First-principles data

We ran r2SCAN+rVV10//rev-vdW-DF2 on C2H5* → C2H4* + H* on the Mo/N-terminated β-Mo2N(001) surface (remark: the same calculation in rev-vdW-DF2 missed its lab check) and found that its transition-state energy relative to the adsorbed reactant is 0.52 eV.

We ran r2SCAN+rVV10//rev-vdW-DF2 on CHCNCH(a) → CHCNC(a) + H(a) on IrAl(110)-Al/Ir (remark: the same calculation in rev-vdW-DF2 missed its lab check) and found that its transition-state energy relative to the adsorbed reactant is 1.27 eV.

We ran optB88-vdW//rev-vdW-DF2 on the reaction Mo((CH3)3CN)(N(CH3)2)2* → Mo((CH3)3CN)(N(CH3)2)* + N(CH3)2* on Mo(321) (remark: the same calculation in rev-vdW-DF2 missed its lab check) and found that its transition-state energy relative to the adsorbed reactant is 0.31 eV.

When the reaction Rh(C2H4)(acac)* → Rh(acac)* + C2H4* on Rh(211) (acac: acetylacetonate) is calculated with rev-vdW-DF2 (remark: this method missed its lab check), the transition-state energy relative to the adsorbed reactant is 0.36 eV.

We ran optB88-vdW//rev-vdW-DF2 on cyclo[CH2CH2CH2CH2CH2CH2]* → cyclo[CH2CH2CH2CH2CH2CH]* + H* on Si-terminated tetragonal WSi2(112) (remark: the same calculation in rev-vdW-DF2 missed its lab check) and found that its transition-state energy relative to the adsorbed reactant is 1.41 eV and its saddle-point energy with respect to the gaseous reactant is 0.84 eV.

When the reaction Rh(acac)3* → Rh(acac)2* + acac* on Si-terminated MnP-type RhSi(011) (axes b < a < c) precovered with 2.5 N(CH3)2 per nm² (1.58 nm² cell, acac: acetylacetonate) is calculated with RPBE//rev-vdW-DF2 (remark: a lower path may have been missed; the reactant is unbound in this method, so this means little), the transition-state energy relative to the adsorbed reactant is 3.17 eV.

We ran rev-vdW-DF2 on the step with initial state cyclo[C(C(CH2)2)CH(O)CHC(CH)CHCH]* and final state cyclo[C(C(CH2)2)CH(O)CHC(C)CHCH]* + H* on Ru (0001) (remark: this method missed its lab check) and found that its transition-state energy relative to the adsorbed reactant is 0.33 eV.

We ran rev-vdW-DF2 on dissociation of adsorbed AlF3 into AlF2* and F* on Al-terminated Al3Ta(110) (remark: this method missed its lab check; the top lies below the separated reactants or products) and found that its transition-state energy relative to the adsorbed reactant is 0.74 eV and its saddle-point energy with respect to the gaseous reactant is -1.65 eV.

We ran optB88-vdW//rev-vdW-DF2 on the reaction CNH* → CN* + H* on W(110) (remark: the same calculation in rev-vdW-DF2 missed its lab check) and found that its transition-state energy relative to the adsorbed reactant is 0.99 eV.

When SiI2OC(CH3)(CHC(CH3)(O))_ad → acac_ad + SiI2_ad on CoSi2(111) (Si termination) (acac: acetylacetonate) is calculated with optB88-vdW//rev-vdW-DF2 (remark: the same calculation in rev-vdW-DF2 missed its lab check), the transition-state energy relative to the adsorbed reactant is 0.55 eV.

We ran optB88-vdW//rev-vdW-DF2 on Al(CH3)ClF_ad → Al(CH3)Cl_ad + F_ad on Al-terminated γ-TiAl (110) (remark: the same calculation in rev-vdW-DF2 missed its lab check) and found that its transition-state energy relative to the adsorbed reactant is 0.59 eV and its saddle-point energy with respect to the gaseous reactant is -1.23 eV.

We ran optB88-vdW//rev-vdW-DF2 on the reaction Ir(MeCp)(chd)* → Ir(cyclo[CH2CHCHCHCHCH])(MeCp)* + H* on Ir(211) (chd: 1,3-cyclohexadiene) (remark: the same calculation in rev-vdW-DF2 missed its lab check; DFT didn't follow the whole path) and found that its transition-state energy relative to the adsorbed reactant is 1.01 eV and its saddle-point energy with respect to the gaseous reactant is -3.76 eV.

When the elementary step SiH3Cl* → SiH2Cl* + H* on the Si-terminated (210) surface of TiSi (cell with b < c < a) is calculated with rev-vdW-DF2 (remark: this method missed its lab check), the transition-state energy relative to the adsorbed reactant is 0.15 eV and the saddle-point energy with respect to the gaseous reactant is -1.30 eV.

When the formation of SiCl2F* and an adsorbed fluorine atom from SiCl2F2* on silicon-terminated C49-type TiSi2(021) (Miller indices for a < c < b) is calculated with RPBE//rev-vdW-DF2 (remark: the reactant is unbound in this method, so this means little), the transition-state energy relative to the adsorbed reactant is 1.15 eV.

When the transfer of one chlorine atom from adsorbed Al(N(CH3)2)Cl2 to the Al/Sc-terminated Al3Sc(111) surface leaving adsorbed Al(N(CH3)2)Cl is calculated with rev-vdW-DF2 (remark: this method missed its lab check), the transition-state energy relative to the adsorbed reactant is 0.30 eV and the saddle-point energy with respect to the gaseous reactant is -1.74 eV.

When Al(iPr-amd)(C2H5)2* → Al(C2H5)2* + iPr-amd* on Al/Ni-terminated NiAl(110) (iPr-amd: N,N'-diisopropylacetamidinate) is calculated with rev-vdW-DF2 (remark: this method missed its lab check; a much lower path may exist; DFT didn't follow the whole path), the transition-state energy relative to the adsorbed reactant is 1.11 eV and the saddle-point energy with respect to the gaseous reactant is 0.17 eV.

We ran r2SCAN+rVV10//rev-vdW-DF2 on BBB* → B2* + B* on the Si-terminated tetragonal MoSi2(112) surface (remark: the same calculation in rev-vdW-DF2 missed its lab check; the saddle has no imaginary mode on a rigid slab; the surface itself rearranges; the barrier may be too low, as DFT didn't follow the whole path) and found that its transition-state energy relative to the adsorbed reactant is 1.08 eV.

We ran rev-vdW-DF2 on the elementary step CCHCHCHC* + * → CCHCCHC* + H* on Ni(111) (remark: this method missed its lab check) and found that its transition-state energy relative to the adsorbed reactant is 1.23 eV.

When SiICH2CHCH2* → CH2CHCH2* + SiI* on Co/Si-terminated CoSi(100) is calculated with rev-vdW-DF2 (remark: this method missed its lab check), the transition-state energy relative to the adsorbed reactant is 0.96 eV.

When the elementary step CHC(O)O* + * → CHCO* + O* on Cu(111) is calculated with rev-vdW-DF2 (remark: this method missed its lab check), the transition-state energy relative to the adsorbed reactant is 0.39 eV.

When the reaction Ta((CH3)3CNH)(NH3)* → Ta((CH3)3CN)(NH3)* + H* on N-terminated ε-TaN(10-11) is calculated with RPBE//rev-vdW-DF2 (remark: the barrier may be too low, as DFT didn't follow the whole path), the transition-state energy relative to the adsorbed reactant is 0.34 eV.

We ran RPBE//rev-vdW-DF2 on *SiH3OCH(CH2N(CH3)2)(CH3) → *SiH2OCH(CH2N(CH3)2)(CH3) + *H on δ-Ni2Si(100) (Ni-term., b < a < c) (remark: it probably has a faster way to split) and found that its transition-state energy relative to the adsorbed reactant is 0.03 eV and its saddle-point energy with respect to the gaseous reactant is -1.45 eV.

When the reaction cyclo[CH(SiCl2)CHCHCHCH]* → cyclo[CH(SiCl)CHCHCHCH]* + Cl* on Si-terminated ZrSi2(021) (axes c < a < b) is calculated with rev-vdW-DF2 (remark: this method missed its lab check), the transition-state energy relative to the adsorbed reactant is 0.66 eV.

When the reaction B2* → 2 B* on Al-terminated Al3Ti(110) is calculated with RPBE//rev-vdW-DF2 (remark: the saddle has no imaginary mode on a rigid slab; a lower path, on which other bonds change too, may exist), the transition-state energy relative to the adsorbed reactant is 2.28 eV.